First-principles data

1. In3NiCo (C222, orthorhombic): r²SCAN (remark: the magnetic order is undecided) largest atomic moment 1.71 μB, magnetisation 0.20 T, size of the spin polarisation at Fermi level 16 %, lead of parallel spins over the best other order 0.0 meV per magnetic atom
2. Ag2RhSiSe5 (I4/mmm): r²SCAN+rVV10 largest atomic moment 0.49 μB, magnetisation 0.00 T, size of the spin polarisation at Fermi level 0.00 %, lead of parallel spins over the best other order -32 meV per magnetic atom
3. RuCu2O6 (P42/mnm, tetragonal): r²SCAN largest atomic moment 0.70 μB, magnetisation 0.00 T, size of the spin polarisation at Fermi level 0.00 %, lead of parallel spins over the best other order -69 meV per magnetic atom
4. NiPd2F6 (P21/c): r²SCAN+U largest atomic moment 1.74 μB, magnetisation 0.00 T, lead of parallel spins over the best other order -66 meV per magnetic atom